Simulation summary

Crystal & Space group & System & Method & Remark & Result & measured \\
\hline
ZrTaPd10 & C2/m & - & r2SCAN meta-GGA & - & V/N 15.4 Å³ per atom & - \\
SrMg2AsP & P3m1 & 3 + 3 superlattice & PET-MAD-S 1.6 (machine-learned potential) & - & V/N 24.1 Å³ per atom & - \\
Cd$_4$LaY & F$\bar{4}$3m & - & DFT-LDA & - & ΔE$_f$ -0.34 eV/atom & - \\
In2Ga2S5Se & C2 & - & GGA-PBEsol & - & minimum optical phonon frequency ω$_{min}$ at the Γ point (imaginary modes negative) 58.38 1/cm & - \\
Mg2Cd3S5 & Imm2 & +1% biaxial strain in the (100) plane & r2SCAN meta-GGA & without LO-TO splitting & highest Γ-point phonon frequency 348 1/cm & - \\
K2GeMoN4 & I-4 & - & r2SCAN meta-GGA & - & conduction-band effective mass 1.12 m₀ & - \\
Zn$_2$SiO$_4$ & I$\bar{4}$2m & - & SevenNet-0+D3(BJ) (machine-learned potential) & - & ΔE$_f$ -2.07 eV/atom & Zn2SiO4 (R-3): formation enthalpy = -1636.7 kJ/mol (298 K) \\
Lu2Se3 & P-3m1 & - & SevenNet-l3i5+D3(BJ) (machine-learned potential) & - & structural energy difference relative to the R$\bar{3}$c form 42.97 meV/atom & - \\
Cd$_3$ZnSe$_3$Te & Pm & - & GGA-PBEsol & - & conduction-band effective mass 0.06 m₀ & - \\
Zn3Pt6CoNi2 & C2/m & - & HSE06 hybrid DFT & doubtful & ΔE$_f$ -0.56 eV/atom & - \\
ErNbSi & P4/nmm & - & HSE06 hybrid DFT & doubtful: the run may have ended in a false, metastable or unconverged electronic or spin state & density of states within about 0.2 eV of the Fermi energy 1.130 states/eV per atom; DOS spin polarization near E$_F$ -88.56 %; maximum spin magnetic moment on a single atom 2.408 μB & - \\
BaCa & Fd$\bar{3}$m & on the lattice of BaSr & HSE06 hybrid DFT & doubtful & mean carrier speed at the Fermi energy 2.920 10⁵ m/s & - \\
YSbO$_2$S & P3m1 & - & MACE-MPA-0+D3(BJ) (machine-learned potential) & - & second-order elastic constant C$_{44}$ 70.52 GPa; Voigt-Reuss-Hill Poisson ratio ν$_{VRH}$ 0.282; longitudinal wave velocity of the polycrystalline aggregate 5.771 km/s; speed of sound (shear waves, polycrystal) 3.182 km/s; Θ$_D$ (elastic) 412.2 K & - \\
Zn$_2$TiSnO$_6$ & R3 & - & r2SCAN+rVV10 & - & calculated minimum direct energy gap 3.363 eV & - \\
LaZrSbO6 & P312 & - & GGA-PBEsol & - & V/N 14.4 Å³ per atom & - \\
SnCl$_3$ & R$\bar{3}$ & - & optB88-vdW & - & minimum optical phonon frequency ω$_{min}$ at the Γ point (imaginary modes negative) 32.62 1/cm & - \\